Calculations on the band of the Si-O stretch of OH bonded to Si (mixed with the motion of the slab's own bonds; the lower in wavenumber of 2 such; one mode per cell) at the reacting site before the step O-H* + O-HfI3* → (O)2HfI2* + HI (earlier: HfI4 binds at O-H and loses I as HI) on amorphous SiO2 with 4.1 OH per nm² (1.5 nm² cell) with rev-vdW-DF2 (remark: such values missed their lab check in r2SCAN+rVV10; one small patch, and a learned potential made the glass) yield a harm. freq. of 956 cm⁻¹.